Simulation summary

HSE06 on r²SCAN geometries gives the recoil ejection of SiBr3 from the surface of clean Si(100)-p(2×2) buckled-dimer surface after addition of 8.5 Br atoms per nm² (SiBr₃ with 1 Si-Si bond to the surface given a translational kick straight out along the normal, its Si starting 1.48 Å under the highest atom, in a 1.18 nm² cell at 0 K) (remark: the same calculation in r2SCAN missed its lab check on differences between elements' cohesive energies) an unrelaxed binding energy of SiBr₃ (cost of removal as a neutral unit, all atoms fixed) of 2.22 eV.
r²SCAN gives the recoil ejection of F from the surface of clean Ge(100)-p(2×2) buckled-dimer surface after addition of 1.6 F atoms per nm² (T = 0 K, cell area A = 1.28 nm², outward recoil ⊥ surface, outermost F bound to 1 surface Ge) (remark: this method missed its lab check on differences between elements' cohesive energies) a single-point removal energy of neutral F with no geometry optimization of 4.80 eV.